DFT results

HSE06 on r²SCAN geometries run on amorphous In-Ga-Zn oxide (In:Ga:Zn = 3:1:2), H on metal at interstitial H (charge -1) (remark: such values missed their lab check, which had only other elements; a learned potential made the glass; some sites aren't minima in HSE06; some sites include a lasting rearrangement of the glass; most sites probably have a lower form) finished: mean magnitude of the ²H quadrupolar coupling constant C_Q over 22 sites = 0.060 MHz, min abs(C_Q) for ²H over 22 sites = 0.028 MHz, ²H nuclear quadrupole coupling constant C_Q (absolute value, maximum over 22 sites) = 0.079 MHz, standard deviation (1σ) of the magnitude of the ²H quadrupolar coupling constant C_Q over 22 sites = 0.013 MHz, size of the quadrupole coupling C_Q of ²H (mean over the 3 sites where it's bonded to 1 In) = 0.059 MHz, size of the quadrupole coupling C_Q of ²H (mean over the 4 sites where it's bonded to 1 In and 1 Ga) = 0.068 MHz
dielectric-dependent range-separated hybrid r²SCAN run on Cl adatom on free-standing monolayer h-BN finished: thermodynamically stable charge state with the Fermi level at mid-gap = -1 e, upper end of the range of stable charges = 1 e, lowest accessible stable charge state q = -1 e